Calculated properties

At the DFT-r2SCAN level, potassium bismuth tungstate (C2/c, #15) shows a magnetic moment of 0.00 μB/atom.

According to DFT-r2SCAN, ordered Mg$_{0.5}$Cd$_{0.5}$Te (P$\bar{4}$m2, #115) has a magnetic moment of 0.00 μB/atom.

At the r2SCAN+rVV10 level, PbSnTe$_{2}$ (P4/mmm, #123) shows a magnetic moment of 0.00 μB/atom.

According to DFT-r2SCAN, Mg$_{3}$(BO$_{3}$)(OH)$_{2}$F (Pm, #6) has a magnetic moment of 0.00 μB/atom.

At the DFT-HSE06 level, AgCrO$_{4}$ (P$\bar{1}$, #2) (remark: the magnetic order is undecided) shows a magnetic moment of 0.00 μB/atom.

According to DFT-r2SCAN, Tc$_{3}$Ru (P6$_{3}$/mmc, #194) has a magnetic moment of 0.00 μB/atom.

According to r2SCAN+rVV10, Fe3Se8 (R-3) has a magnetic moment of 0.00 μB/atom.

At the DFT-r2SCAN level, monoclinic Nb6C5 (C2/m) shows a magnetic moment of 0.00 μB/atom.

At the DFT-r2SCAN level, Li$_{2}$Mg$_{3}$Cl$_{8}$ (C2/m, #12) shows a magnetic moment of 0.00 μB/atom.

At the DFT-r2SCAN level, Th$_{4}$Ni$_{2}$C$_{5}$ (P2/m, #10) shows a magnetic moment of 0.00 μB/atom.

At the r2SCAN+rVV10 level, barium zincate (P3$_{1}$21, #152) shows a magnetic moment of 0.00 μB/atom.

According to DFT-r2SCAN, NaAgAl2Se4 (I-4) has a magnetic moment of 0.00 μB/atom.

According to DFT-r2SCAN, Pr3Co3Ga (Cmcm) (remark: 4f moments left out) has a magnetic moment of 0.00 μB/atom.

According to DFT-r2SCAN, TiSnO$_{4}$ (P$\bar{4}$2$_{1}$m, #113) has a magnetic moment of 0.00 μB/atom.

According to r2SCAN+rVV10, Tl$_{2}$MnSnTe$_{4}$ (I$\bar{4}$2m, #121) has a magnetic moment of 0.00 μB/atom.

According to DFT-r2SCAN, Fe$_{5}$Ga$_{2}$Si (I4/mmm, #139) has a magnetic moment of 0.00 μB/atom.